{"compound": "Mn2Cu3Sb4", "space_group": "P63/mmc, no. 194", "method": "DFT (r2SCAN)", "magnetic moment [μ_B/atom]": 0.7}
{"compound": "SrMn(SeO3)2", "space_group": "P21/c, no. 14", "method": "r²SCAN+U", "EFG Vzz (Sr) [×10²¹ V/m²]": 3.45, "ηQ(Sr)": 0.62, "size of the Sr NMR quadrupolar coupling CQ [MHz]": 25.5, "max. NQR freq. (Sr) [MHz]": 4.11, "EFG Vzz (Mn) [×10²¹ V/m²]": 3.42, "ηQ(Mn)": 0.28}
{"compound": "TiNbP", "space_group": "Pnma, no. 62", "method": "DFT (r2SCAN)", "NN Ti–P separation [angstrom]": 2.45, "NN Nb–P separation [angstrom]": 2.59}
{"compound": "TlBaScF6", "space_group": "P312", "method": "DFT (r2SCAN)", "scandium 3d occupation number per atom": 1.0, "DOS-weighted average of E − E_VBM over occupied Sc 3d states [eV]": -3.30, "fluorine 2p occupation number per atom": 5.7, "DOS-weighted average of E − E_VBM over occupied F 2p states [eV]": -2.60}
{"compound": "Pt2GaSn", "space_group": "P21/m, no. 11", "method": "DFT (r2SCAN)", "V/N [Å^3/atom]": 18}
{"compound": "LaY3Te6", "space_group": "P21/m, no. 11", "method": "DFT (r2SCAN)", "r2SCAN band gap without spin-orbit coupling [eV]": 0.58}
{"compound": "divanadium hydride", "space_group": "I41/amd, no. 141", "method": "DFT (r2SCAN)", "EFG Vzz (V) [×10²¹ V/m²]": -0.62, "ηQ(V)": 0.62, "size of the V NMR quadrupolar coupling CQ [MHz]": 0.784, "max. NQR freq. (V) [MHz]": 0.161, "EFG Vzz (H) [×10²¹ V/m²]": 1.21, "ηQ(H)": 0.02}
{"compound": "KNa2GaO3", "space_group": "Pnma, no. 62", "method": "DFT (r2SCAN)", "EFG Vzz (K) [×10²¹ V/m²]": -3.65, "ηQ(K)": 0.06, "size of the K NMR quadrupolar coupling CQ [MHz]": 5.33, "max. NQR freq. (K) [MHz]": 2.67, "EFG Vzz (Na) [×10²¹ V/m²]": 1.12, "ηQ(Na)": 0.30}